Calculated properties

Compound	Symmetry	Case	Method	Remark	Result
FrKAg2Te2 (francium potassium silver telluride)	No. 164	-	r2SCAN+SOC	-	V/N 35.3 A^3/atom
BaPtAu4	Cmmm	at 1 GPa	SevenNet-0 (machine-learned potential)	-	lowest ω_opt(Γ) (< 0 if imaginary) 21.66 cm⁻¹
intermetallic W6MoSn	No. 200	-	PET-MAD-S 1.6 (machine-learned potential)	-	lowest ω_opt(Γ) (< 0 if imaginary) 89.14 cm⁻¹
Rb2BiSbO4	No. 5	-	SevenNet-0 (machine-learned potential)	-	B_0 21 GPa
ScRh2Si2	I4/mmm	-	SevenNet-0 (machine-learned potential)	-	lowest ω_opt(Γ) (< 0 if imaginary) 109.0 cm⁻¹
intermetallic HfZrZnIn	No. 139	at 5 GPa	PET-MAD-S 1.6 (machine-learned potential)	without LO-TO splitting	highest Γ-point phonon frequency 221 cm⁻¹
GaAl3P3As	No. 25	-	DFT-HSE06	doubtful: it includes the strain energy of another functional's geometry	formation energy -0.65 eV atom⁻¹
intermetallic V4Au	No. 87	-	DFT-HSE06	-	lowest ω_opt(Γ) (< 0 if imaginary) 143.5 cm⁻¹
Hf2ZrTi3N6 (hafnium zirconium titanium nitride)	No. 12	at 9 GPa	PET-OMat-S (machine-learned potential)	-	V/N 10.4 A^3/atom
ScSnSbTe4	No. 160	-	optB88-vdW	-	formation energy -0.59 eV atom⁻¹
Ag3NbSe4 (silver niobium selenide)	No. 215	-	DFT-PBEsol	-	lowest ω_opt(Γ) (< 0 if imaginary) 43.80 cm⁻¹; ε_∞ (isotropic average) 6.114; average lattice thermal conductivity at 300 K 2.786 W/mK; mean phonon thermal conductivity κ_ph at 300 K, excluding phonon-isotope scattering 2.804 W/mK; orientationally averaged refractive index in the long-wavelength limit 2.473; birefringence (n_e − n_o) 0.000
Ti2GeAsTe2	No. 115	-	rVV10	-	density of states within about 0.4 eV of the Fermi energy 0.464 states/eV per atom
In2Ga5As7 (indium gallium arsenide)	No. 119	-	DFT-r2SCAN	-	formation energy -0.42 eV atom⁻¹
SnGeSTe	No. 160	+1.6% biaxial strain in the (0001) plane	DFT-PBEsol	-	computed E_gap 0.15 eV
intermetallic CoNi5	No. 65	-	EAM (force field)	-	B_0 180 GPa
Mg5S3SeTe	No. 44	+4.5% shear strain between [100] and [010]	DFT (LDA)	-	computed direct band gap 1.947 eV